formula; space group; system; expt.; method; result
tetragonal NaPdTl2; P4/mmm, #123; -; -; r²SCAN; "density 9.72 g/cm³; cohesive energy 2.54 eV/atom; states at Fermi level 0.354 per eV per atom"
trigonal Al2CaSi2; P-3m1, #164; -; -; r2SCAN+rVV10; magnetic moment 0.00 μB per atom
TiCuGa2; P4/mmm; -; -; r²SCAN; resistivity at 300 K of a square wire 8 nm wide in r2SCAN 21.4 μΩ cm
orthorhombic Ge3Na3Ni; Cmcm, #63; -; -; r2SCAN+rVV10, from the Fermi surface; mean plasma frequency 2.74 eV
tetragonal BiF2LiO; P4/nmm, #129; -; -; r²SCAN; volume 12.1 Å³ per atom
ZnInGaO4; R3m; temperature: 300; -; r²SCAN; "lattice thermal conductivity in its best direction at 300 K by the Boltzmann equation in r2SCAN 25.56 W/(m K); mean lattice thermal conductivity with one isotope of each element at 300 K by the Boltzmann equation in r2SCAN 23.29 W/(m K); share of the heat-carrying phonons' scattering that is by four-phonon collisions at 300 K by the Boltzmann equation in r2SCAN 6 %; free path beyond which half of the heat is carried at 300 K by the Boltzmann equation in r2SCAN 141.0 nm"
rhombohedral Cl12Cs3Ge3In; R3m, #160; -; -; r2SCAN+rVV10; static dielectric constant 11.6
KSrBi; P63/mmc; -; -; PBE with spin-orbit coupling; inversion energy by PBE (negative if inverted) -0.34 eV
Ca(ClO2)2; Ccce; -; Ca(ClO2)2 (phase not stated): density 2.71 g/cm³ (298 K); r2SCAN+rVV10; "density 2.96 g/cm³; energy above competing phases 232 meV/atom; cohesive energy 3.33 eV/atom"
orthorhombic I2La3Si2; Immm, #71; -; -; r2SCAN+rVV10; "density 5.36 g/cm³; energy above competing phases 49 meV/atom; cohesive energy 4.80 eV/atom; states at Fermi level 0.26 per eV per atom"
monoclinic calcium amidoborane (CaB2N2H10); C2, #5; -; -; r2SCAN+rVV10; "density 1.38 g/cm³; energy above competing phases 37 meV/atom; cohesive energy 3.68 eV/atom"
rhombohedral CIn7Nb2; R-3m, #166; wavelength: 1240, thickness: 10; -; r²SCAN; "least plasma energy over polarisations 3.60 eV; ratio of the second-greatest to the greatest of the three principal plasma energies 1; reflectance at 1240 nm 79 %; plasmonic quality −ε1/ε2 at 1240 nm 0.31; lightness L* 92; redness a* 0.00"